compound; space group; method; principal EFG component Vzz at the N site [×10²¹ V/m²]; EFG asymmetry (N); size of the N NMR quadrupolar coupling CQ [MHz]; highest-frequency N NQR line [MHz]; principal EFG component Vzz at the Se site [×10²¹ V/m²]; EFG asymmetry (Se)
NpCe2N2Se2; C2/m, monoclinic; r²SCAN; -0.65; 0.25; 0.321; 0.261; 1.32; 0.23